First-principles data

annealed Ge (top layer: 30 nm, Ga 4×10²⁰/cm³, substrate: P 1×10¹⁷/cm³, anneal: 850 °C, 0.004 s) / r²SCAN solubilities by mass action, with pair-diffusion equations / active dopant conc. (surface) 39.9 10¹⁹ cm⁻³
annealed Si (top layer: 60 nm, P 2.6×10²⁰/cm³, substrate: B 1×10¹⁷/cm³, anneal: 1150 °C, 0.08 s) / r²SCAN solubility by mass action in a pair-diffusion simulation / active dopant conc. (surface) 21.6 10¹⁹ cm⁻³